Computed values

bare TiSi2(001) in the C54 phase, full inhibitor layer of pyridine (bound by pyridine → C5H4N* + H*), 1.57 nm² cell, 3.8 molecules per nm² by r2SCAN+rVV10 (remark: the slab has a lower form) → diameter of the widest opening once the most weakly held molecule is removed 2.8 Å, fraction of the surface covered by the molecules' van der Waals spheres 0.89, diameter of the widest opening 1.7 Å, mean height of the molecules' top atoms above the surface 5.2 Å
clean W(110) surface, full inhibitor layer of trimethoxy(phenyl)silane (bound by SiPh(OMe)3 → SiC9H13O3* + ½ H2), 1.48 nm² cell, 1.3 molecules per nm² by r2SCAN+rVV10 (remark: a molecule has in effect broken) → diameter of the widest opening once the most weakly held molecule is removed 5.4 Å, fraction of the surface covered by the molecules' van der Waals spheres 0.80, diameter of the widest opening 3.0 Å, mean height of the molecules' top atoms above the surface 6.0 Å
clean Cu(111) surface, full inhibitor layer of methoxytrimethylsilane (bound by SiMe3(OMe) → SiC4H11O* + ½ H2), 1.48 nm² cell, 2.7 molecules per nm² by r2SCAN+rVV10 (remark: the full layer is bonded otherwise than a lone molecule; the full layer is unfavourable at 200 °C and 100 Pa; this layer may not form) → diameter of the widest opening once the most weakly held molecule is removed 4.8 Å, fraction of the surface covered by the molecules' van der Waals spheres 0.92, diameter of the widest opening 1.2 Å, mean height of the molecules' top atoms above the surface 5.4 Å
pristine (100) surface of TiN, full inhibitor layer of ethanol (bound by EtOH → C2H5O* + ½ H2), 1.78 nm² cell, 6.7 molecules per nm² by r2SCAN+rVV10 → diameter of the widest opening once the most weakly held molecule is removed 2.6 Å, fraction of the surface covered by the molecules' van der Waals spheres 0.98, diameter of the widest opening 0.5 Å, mean height of the molecules' top atoms above the surface 4.9 Å
amorphous WO3 with 4.1 OH/nm² (model of the native oxide on W), full inhibitor layer of acetic acid (bound by AcOH + OH* → C2H3O2* + H2O), 1.46 nm² cell, 3.4 molecules per nm² by r2SCAN+rVV10 (remark: another form might fill its gaps; one patch of a glass that a learned potential made) → diameter of the widest opening once the most weakly held molecule is removed 6.0 Å, fraction of the surface covered by the molecules' van der Waals spheres 0.59, diameter of the widest opening 6.4 Å, mean height of the molecules' top atoms above the surface 2.2 Å
OH-terminated amorphous Al2O3 (7.2 OH nm⁻²), full inhibitor layer of hexafluoroacetylacetone (enol) (bound by Hhfac + OH* → C5HO2F6* + H2O), 1.11 nm² cell, 2.7 molecules per nm² by r2SCAN+rVV10 (remark: one patch of a glass that a learned potential made; the slab has a lower form) → diameter of the widest opening once the most weakly held molecule is removed 2.9 Å, fraction of the surface covered by the molecules' van der Waals spheres 0.95, diameter of the widest opening 1.4 Å, mean height of the molecules' top atoms above the surface 3.5 Å
OH-terminated amorphous HfO2 (6.7 OH nm⁻²), full inhibitor layer of aniline (bound by aniline + OH* → C6H6N* + H2O), 1.19 nm² cell, 4.2 molecules per nm² by r2SCAN+rVV10 (remark: one patch of a glass that a learned potential made; the full layer is unfavourable at 200 °C and 100 Pa) → diameter of the widest opening once the most weakly held molecule is removed 2.3 Å, fraction of the surface covered by the molecules' van der Waals spheres 0.95, diameter of the widest opening 1.2 Å, mean height of the molecules' top atoms above the surface 4.2 Å
disordered RuO2/Ru(0001) with 3.8 OH nm⁻², a stand-in for ruthenium's native oxide, full inhibitor layer of acetic acid (bound by AcOH + OH* → C2H3O2* + H2O), 1.57 nm² cell, 3.8 molecules per nm² by r2SCAN+rVV10 (remark: one patch of a glass that a learned potential made; sensitive to the site) → diameter of the widest opening once the most weakly held molecule is removed 4.7 Å, fraction of the surface covered by the molecules' van der Waals spheres 0.63, diameter of the widest opening 4.7 Å, mean height of the molecules' top atoms above the surface 2.7 Å
clean Ru(0001) surface, full inhibitor layer of trichloro(propyl)silane (bound by Si(nPr)Cl3 → SiC3H7Cl* + 2 Cl*), 1.57 nm² cell, 1.3 molecules per nm² by r2SCAN+rVV10 (remark: the first product reacted further) → diameter of the widest opening once the most weakly held molecule is removed 6.9 Å, fraction of the surface covered by the molecules' van der Waals spheres 0.64, diameter of the widest opening 4.7 Å, mean height of the molecules' top atoms above the surface 5.3 Å
OH-terminated amorphous Ta2O5 (4.7 OH nm⁻²), full inhibitor layer of acetylacetone (enol) (bound by Hacac + OH* → C5H7O2* + H2O), 1.27 nm² cell, 3.1 molecules per nm² by r2SCAN+rVV10 (remark: one patch of a glass that a learned potential made; the slab has a lower form) → diameter of the widest opening once the most weakly held molecule is removed 5.3 Å, fraction of the surface covered by the molecules' van der Waals spheres 0.85, diameter of the widest opening 3.1 Å, mean height of the molecules' top atoms above the surface 3.5 Å
amorphous Si3N4 with 4.3 NH2 and 4.3 NH per nm², full inhibitor layer of trimethoxy(phenyl)silane (bound by SiPh(OMe)3 + H* → SiC8H11O2* + CH4O), 1.16 nm² cell, 1.7 molecules per nm² by r2SCAN+rVV10 (remark: one patch of a glass that a learned potential made; the slab has a lower form; this layer may not form) → diameter of the widest opening once the most weakly held molecule is removed 6.3 Å, fraction of the surface covered by the molecules' van der Waals spheres 0.80, diameter of the widest opening 2.4 Å, mean height of the molecules' top atoms above the surface 5.4 Å
amorphous SiO2 with 4.1 OH per nm², full inhibitor layer of FC6H4NH2 (bound by FC6H4NH2 + OH* → C6H5NF* + H2O), 1.45 nm² cell, 3.4 molecules per nm² by r2SCAN+rVV10 (remark: one patch of a glass that a learned potential made; the full layer is unfavourable at 200 °C and 100 Pa; the slab has a lower form; this layer may not form) → diameter of the widest opening once the most weakly held molecule is removed 3.4 Å, fraction of the surface covered by the molecules' van der Waals spheres 0.82, diameter of the widest opening 3.5 Å, mean height of the molecules' top atoms above the surface 4.1 Å
clean Mo(110) surface, full inhibitor layer of diethyl disulfide (bound by Et2S2 → 2 C2H5S*), 1.54 nm² cell, 2.6 molecules per nm² by r2SCAN+rVV10 → diameter of the widest opening once the most weakly held molecule is removed 3.9 Å, fraction of the surface covered by the molecules' van der Waals spheres 0.94, diameter of the widest opening 0.7 Å, mean height of the molecules' top atoms above the surface 5.1 Å
amorphous MoO3 with 4.1 OH/nm² (model of the native oxide on Mo), full inhibitor layer of ethanol (bound by EtOH + OH* → C2H5O* + H2O), 1.46 nm² cell, 3.4 molecules per nm² by r2SCAN+rVV10 (remark: one patch of a glass that a learned potential made) → diameter of the widest opening once the most weakly held molecule is removed 5.2 Å, fraction of the surface covered by the molecules' van der Waals spheres 0.58, diameter of the widest opening 3.5 Å, mean height of the molecules' top atoms above the surface 1.8 Å
wurtzite CoO(0001) with 5.7 bridging OH per nm² (a model of native cobalt oxide), full inhibitor layer of acetylacetone (enol) (bound by Hacac + OH* → C5H7O2* + H2O), 1.40 nm² cell, 2.8 molecules per nm² by r2SCAN+rVV10 → diameter of the widest opening once the most weakly held molecule is removed 4.8 Å, fraction of the surface covered by the molecules' van der Waals spheres 0.83, diameter of the widest opening 2.5 Å, mean height of the molecules' top atoms above the surface 3.5 Å